First-principles data

Crystal  System  Theory  Result
the gas-phase protolysis TiCpCl3 + CH3OH → Ti(CH3O)CpCl2 + HCl  -  ωB97X-D3(BJ)  activation entropy at 298 K and 1 bar (from separated reactants, singlet path) -183.2 J/(mol K); zero-point contribution to the activation enthalpy (from separated reactants, singlet path) -5.6 kJ/mol
gas-phase oxidative addition of HCl to CuCl to form CuHCl2  -  ωB97X-D3(BJ)  activation entropy at 298 K and 1 bar (from separated reactants, triplet path) -102.5 J/(mol K); zero-point contribution to the activation enthalpy (from separated reactants, triplet path) -6.4 kJ/mol
gas-phase insertion Pt(CH3)2(cod) + SiCl2 → Pt(SiCl2CH3)(CH3)(cod)  cod: 1,5-cyclooctadiene  ωB97X-D3(BJ)  activation entropy at 298 K and 1 bar (from separated reactants, singlet path) -194.0 J/(mol K); zero-point contribution to the activation enthalpy (from separated reactants, singlet path) 7.5 kJ/mol
gas-phase conversion of MoCl5 to MoCl4I via protonolysis by HI with release of HCl  -  ωB97X-D3(BJ)  activation entropy at 298 K and 1 bar (from separated reactants, doublet path) -153.7 J/(mol K); zero-point contribution to the activation enthalpy (from separated reactants, doublet path) -1.8 kJ/mol